monoclinic RhCaGe in P21/c, No. 14 | DFT-r2SCAN | Im ε_inter at ħω = 0.5 eV 45 | Im ε_inter at ħω = 0.75 eV 38 | Im ε_inter at ħω = 1 eV 35 | Im ε_inter at ħω = 1.25 eV 24 | Im ε_inter at ħω = 1.5 eV 19 | Im ε_inter at ħω = 2 eV 14
trigonal AuTi3CN in P-3m1, No. 164 | DFT-r2SCAN | Im ε_inter at ħω = 0.5 eV 79 | Im ε_inter at ħω = 0.75 eV 71 | Im ε_inter at ħω = 1 eV 53 | Im ε_inter at ħω = 1.25 eV 39 | Im ε_inter at ħω = 1.5 eV 29 | Im ε_inter at ħω = 2 eV 18
orthorhombic CuRhNiZr in Pmmm, No. 47 | DFT-r2SCAN | Im ε_inter at ħω = 0.5 eV 8.8 | Im ε_inter at ħω = 0.75 eV 12 | Im ε_inter at ħω = 1 eV 17 | Im ε_inter at ħω = 1.25 eV 21 | Im ε_inter at ħω = 1.5 eV 32 | Im ε_inter at ħω = 2 eV 46
CaRh6Zn5 in Immm | DFT-r2SCAN | Im ε_inter at ħω = 0.5 eV 75 | Im ε_inter at ħω = 0.75 eV 30 | Im ε_inter at ħω = 1 eV 23 | Im ε_inter at ħω = 1.25 eV 18 | Im ε_inter at ħω = 1.5 eV 15 | Im ε_inter at ħω = 2 eV 14
Fe6ZnInN2 in R-3m | DFT-r2SCAN | Im ε_inter at ħω = 3 eV 13 | Im ε_inter at ħω = 5 eV 9.6
TaN in P-62m | DFT-r2SCAN | Im ε_inter at ħω = 3 eV 15 | Im ε_inter at ħω = 5 eV 7.5
monoclinic Cu2PtLa8 in C2/m, No. 12 | DFT-r2SCAN | Im ε_inter at ħω = 0.5 eV 88 | Im ε_inter at ħω = 0.75 eV 62 | Im ε_inter at ħω = 1 eV 49 | Im ε_inter at ħω = 1.25 eV 42 | Im ε_inter at ħω = 1.5 eV 35 | Im ε_inter at ħω = 2 eV 22
rhombohedral Pa3ThO8 in R-3m, No. 166 | DFT-r2SCAN | Im ε_inter at ħω = 3 eV 0.38 | Im ε_inter at ħω = 5 eV 1.0
tetragonal InZr2Hf in P4/mmm, No. 123 | DFT-r2SCAN | Im ε_inter at ħω = 3 eV 14 | Im ε_inter at ħω = 5 eV 6.3
orthorhombic Zn6Mg2Ba in Immm, No. 71 | DFT-r2SCAN | Im ε_inter at ħω = 3 eV 9.4 | Im ε_inter at ħω = 5 eV 3.4
Zr5TaRu4 in P4/mmm | DFT-r2SCAN | Im ε_inter at ħω = 3 eV 18 | Im ε_inter at ħω = 5 eV 14
tetragonal ZnCa2Ba in P4/mmm, No. 123 | DFT-r2SCAN | Im ε_inter at ħω = 3 eV 3.6 | Im ε_inter at ħω = 5 eV 2.5
Er10Ru10C19 in Cm | DFT-r2SCAN | Im ε_inter at ħω = 3 eV 15 | Im ε_inter at ħω = 5 eV 8.6
orthorhombic CuTa3 in Cmmm, No. 65 | DFT-r2SCAN | Im ε_inter at ħω = 3 eV 13 | Im ε_inter at ħω = 5 eV 13
monoclinic AlAuCu in C2/m, No. 12 | DFT-r2SCAN | Im ε_inter at ħω = 0.5 eV 54 | Im ε_inter at ħω = 0.75 eV 48 | Im ε_inter at ħω = 1 eV 44 | Im ε_inter at ħω = 1.25 eV 30 | Im ε_inter at ħω = 1.5 eV 20 | Im ε_inter at ħω = 2 eV 11
UPuFeIr in F-43m | DFT-r2SCAN | Im ε_inter at ħω = 0.5 eV 49 | Im ε_inter at ħω = 0.75 eV 46 | Im ε_inter at ħω = 1 eV 53 | Im ε_inter at ħω = 1.25 eV 61 | Im ε_inter at ħω = 1.5 eV 53 | Im ε_inter at ħω = 2 eV 49
HfIr6Ga5 in Immm | DFT-r2SCAN | Im ε_inter at ħω = 0.5 eV 39 | Im ε_inter at ħω = 0.75 eV 22 | Im ε_inter at ħω = 1 eV 28 | Im ε_inter at ħω = 1.25 eV 20 | Im ε_inter at ħω = 1.5 eV 19 | Im ε_inter at ħω = 2 eV 16
orthorhombic Ru4Hf3Sc in Pmmm, No. 47 | DFT-r2SCAN | Im ε_inter at ħω = 3 eV 16 | Im ε_inter at ħω = 5 eV 15
Y3AgIn2 in P4/mmm | DFT-r2SCAN | Im ε_inter at ħω = 0.5 eV 27 | Im ε_inter at ħω = 0.75 eV 25 | Im ε_inter at ħω = 1 eV 27 | Im ε_inter at ħω = 1.25 eV 29 | Im ε_inter at ħω = 1.5 eV 26 | Im ε_inter at ħω = 2 eV 23
tetragonal Al3In4AgSr2 in P-4m2, No. 115 | DFT-r2SCAN | Im ε_inter at ħω = 3 eV 16 | Im ε_inter at ħω = 5 eV 4.1
trigonal PtRh2Sr6 in P-31m, No. 162 | DFT-r2SCAN | Im ε_inter at ħω = 0.5 eV 28 | Im ε_inter at ħω = 0.75 eV 24 | Im ε_inter at ħω = 1 eV 26 | Im ε_inter at ħω = 1.25 eV 19 | Im ε_inter at ħω = 1.5 eV 16 | Im ε_inter at ħω = 2 eV 9.2
orthorhombic Ga5ZnMg6 in Cmmm, No. 65 | DFT-r2SCAN | Im ε_inter at ħω = 3 eV 11 | Im ε_inter at ħω = 5 eV 2.0
cubic Ga2Cu in Fm-3m, No. 225 | DFT-r2SCAN | Im ε_inter at ħω = 0.5 eV 45 | Im ε_inter at ħω = 0.75 eV 34 | Im ε_inter at ħω = 1 eV 20 | Im ε_inter at ħω = 1.25 eV 12 | Im ε_inter at ħω = 1.5 eV 10 | Im ε_inter at ħω = 2 eV 17
URe2 in Cmcm | DFT-r2SCAN | Im ε_inter at ħω = 3 eV 24 | Im ε_inter at ħω = 5 eV 15
hexagonal Al6ScY2 in P6/mmm, No. 191 | DFT-r2SCAN | Im ε_inter at ħω = 0.5 eV 17 | Im ε_inter at ħω = 0.75 eV 23 | Im ε_inter at ħω = 1 eV 26 | Im ε_inter at ħω = 1.25 eV 25 | Im ε_inter at ħω = 1.5 eV 23 | Im ε_inter at ħω = 2 eV 20
hexagonal MoZr6Te2 in P-62m, No. 189 | DFT-r2SCAN | Im ε_inter at ħω = 0.5 eV 63 | Im ε_inter at ħω = 0.75 eV 52 | Im ε_inter at ħω = 1 eV 49 | Im ε_inter at ħω = 1.25 eV 35 | Im ε_inter at ħω = 1.5 eV 28 | Im ε_inter at ħω = 2 eV 23
hexagonal Sn3Sc5 in P63/mcm, No. 193 | DFT-r2SCAN | Im ε_inter at ħω = 3 eV 8.3 | Im ε_inter at ħω = 5 eV 12
ScCuBi2 in P4/nmm | DFT-r2SCAN | Im ε_inter at ħω = 3 eV 14 | Im ε_inter at ħω = 5 eV 8.5
tetragonal InMgSc2C in P4/mmm, No. 123 | DFT-r2SCAN | Im ε_inter at ħω = 3 eV 15 | Im ε_inter at ħω = 5 eV 7.0
tetragonal Rh5TaMg4 in P4/mmm, No. 123 | DFT-r2SCAN | Im ε_inter at ħω = 3 eV 10 | Im ε_inter at ħω = 5 eV 8.7
hexagonal Al3Ga2IrSc3 in P-62m, No. 189 | DFT-r2SCAN | Im ε_inter at ħω = 3 eV 13 | Im ε_inter at ħω = 5 eV 9.9
Sr2LaPt9 in R-3m | DFT-r2SCAN | Im ε_inter at ħω = 3 eV 13 | Im ε_inter at ħω = 5 eV 6.4